Computed values

* dissociation of adsorbed SiBrCl into adsorbed SiCl and Br on Si/Ti-terminated C54 TiSi2(131) (a < b < c setting): harmonic transition-state theory on RPBE//rev-vdW-DF2 (remark: further bonds break past the saddle) log10 of the forward rate coefficient in s⁻¹ at 200 °C 12.2, log10 of the forward rate coefficient in s⁻¹ at 300 °C 12.2, log10 of the forward rate coefficient in s⁻¹ at 400 °C 12.2, log10 of the reverse rate coefficient in s⁻¹ per surface site at 300 °C, for unit coverages of the reacting species 8.7